Computed values

suspended 6-cation-layer-thick TiO2 membrane cut parallel to the (112) plane of anatase (I41/amd), with 3 adsorbed HF per face in a 29 Å² surface unit cell by r2SCAN+rVV10 (remark: the same calculation in HSE06 missed its lab check; some molecules are loosely bound and turn easily; sensitive to the arrangement of H; the k-mesh can miss a band edge) -> mean bulk-based ionization potential (IP) of the top and bottom surfaces 8.09 eV
H-covered Ge(111), reaction Si3H8(g) + H* → Si2H5* + SiH4(g) (exchange with a surface group; the molecule's Si atom gives one of its own H atoms to the leaving group, and takes the surface's) at a surface Ge atom, 1.25 nm² cell by transition-state theory on ωB97M-V//r2SCAN+rVV10 with a CCSD(T) cluster correction (remark: not checked against measurements) -> log10 of the reaction rate per free site in s⁻¹ from the gas at 1 Torr and 300 °C -11.3, log10 of the reaction rate per free site in s⁻¹ from the gas at 1 Torr and 400 °C -9.4, log10 of the reaction rate per free site in s⁻¹ from the gas at 1 Torr and 500 °C -8.0, log₁₀ of the first-order rate constant for reaction from the adsorbed state, in s⁻¹, at 300 °C -3.2, log₁₀ of the first-order rate constant for reaction from the adsorbed state, in s⁻¹, at 400 °C -1.0, log₁₀ of the first-order rate constant for reaction from the adsorbed state, in s⁻¹, at 500 °C 0.7